Within r²SCAN, F6 K1 Sn1 Tl1 (space group P-31c, no. 163) is found to have a Vzz at the Sn nucleus of 2.74 ×10²¹ V/m², an electric field gradient asymmetry η at the tin nucleus of 0.00, a Vzz at the F nucleus of 10.9 ×10²¹ V/m² and an electric field gradient asymmetry η at the fluorine nucleus of 0.09.
Ac1 Ag1 S2 (space group P-42₁m, no. 113) was studied in r2SCAN+rVV10, where its ΔEf equals -1.6 eV/atom.
Hf1 K4 S4 (space group P-1, no. 2) was studied in r2SCAN+rVV10, where its Bader volume averaged over K sites equals 22.6 Å^3, its Bader volume averaged over Hf sites equals 15.2 Å^3 and its Bader volume averaged over S sites equals 41.7 Å^3.
As measured, Na1 Nd1 O12 P4 (P21/c) has a density of 3.45 g/cm³. Within r²SCAN, Na1 Nd1 O12 P4 (space group P2₁/c, no. 14) is found to have a shear modulus of 35.0 GPa, a modulus of elasticity of 85.3 GPa, a Poisson's ratio σ of 0.22, a theoretical density of 3.40 g/cm3, a B of 49.9 GPa and an A^U of 0.31.
Pd2 Sb1 Sn1 (space group Pbcm, no. 57) was studied in r²SCAN, where its worst-axis resistivity scaling figure of merit ρ0 × λ equals 15.5 ×10⁻¹⁶ Ω m².
Br2 Cl2 K6 O1 (space group C2/m, no. 12) was studied in r2SCAN+rVV10, where its Cl 3p orbital occupancy per atom equals 5.8 and its VBM-referenced center of mass of the occupied Cl 3p partial DOS equals -3.52 eV.
Within r2SCAN+rVV10 shifted to the HSE06 gap, ThIBr3 (space group C2/m) is found to have a n (λ = 589 nm, E at 33° to c) of 2.03, a n (E ∥ b, λ = 589 nm) of 2.04 and a 589 nm refractive index along an indicatrix axis inclined at 26° to a of 2.11.
cobaltoblödite (Na₂Co(SO₄)₂·4H₂O) was studied in r2SCAN+U, where its shear modulus equals 21.7 GPa, its modulus of elasticity equals 54.8 GPa, its Poisson's ratio σ equals 0.26, its theoretical density equals 2.50 g/cm3, its B equals 38.4 GPa and its A^U equals 0.25.
Within r²SCAN, Ta2RuSi2 (space group P4/mbm) is found to have a magnitude of e²qQ/h at the Ru site of 10.4 MHz, a highest Ru NQR frequency of 3.12 MHz, a Vzz at the Si nucleus of 2.36 ×10²¹ V/m² and an electric field gradient asymmetry η at the silicon nucleus of 0.97.
Al1 Fe1 Pt1 Ti1 (space group F-43m, no. 216) was studied in r²SCAN, where its DOS(EF) (with SOC) equals 0.31 per eV per atom and its cohesive energy Ec including the spin-orbit interaction equals 5.26 eV/atom.
MgWO4 (space group P2/c) was studied in r2SCAN shifted to the HSE06 gap, where its direct absorption edge (α = 1 μm⁻¹) equals 4.72 eV, its calculated blueshift of the absorption onset from the bandgap equals 0.31 eV, its direct absorption edge (α = 10 μm⁻¹) equals 4.77 eV, its α at 589 nm (direct transitions only) equals 0.00 per μm and its theoretical maximum power conversion efficiency of a 0.5 μm thick solar cell from direct absorption equals 0.0 %.
H3 Mn2 Mo2 Na1 O10 (space group C2/m, no. 12) was studied in r2SCAN+U, where its Néel transition temperature equals 9.8 K, its molecular-field ordering temperature equals 26 K, its TCW equals -20 K, its magnon bandwidth equals 3.2 meV and its maximum magnon velocity equals 1.7 km/s.